Computed values

GaIn3Se3S, point defect Zn_Ga in a sheet, substituted fraction x = 1/4 / HSE (remark: doubtful) / ionisation energy: 6.25 eV
SnPbLi2S2Se2 (#5), point defect V_S[0], 32-atom supercell / PBE0 / computed largest eigenvalue gap in the neighborhood of the Fermi level: 2.969 eV / computed E_gap (HOMO-LUMO): 2.969 eV
RuWGe2 (#225), point defect W_Ru[0], 32-atom cell, chemical potentials of the pure elements / GGA-PBEsol / defect formation energy: 0.33 eV
HfRh4Zn2Si (P4/mmm), Ga substituting for Si, 1 in 4 / GGA-PBEsol / DOS near E_F (about ±0.4 eV): 0.236 states/eV per atom
Al3Ni9C (#123), point defect Pb_Al (site 1 of 2), dopant: Pb, 8.33% / r²SCAN / cell length a: 3.679 Å / length of lattice vector c: 10.52 Å / mean distance between the dopant and its 12 nearest neighbours: 2.624 Å / ΔV_atom/V_atom: 1.713 %
Nb4SiBi2 (I4/mcm), (101) surface, 11.1 Å film / GGA-PBEsol / DOS near E_F (about ±0.2 eV): 0.767 states/eV per atom
AlGaNAs (#17), (110) slab, 10.7 Å thick film / r²SCAN / E_surf: 0.38 J/m²
GeSe2 (germanium diselenide) (#122), point defect Nb_Ge, substituted fraction x = 1/10 / GGA-PBEsol / total spin magnetic moment of the cell: 1 μ_B / maximum atom-resolved spin moment: 0.442 μ_B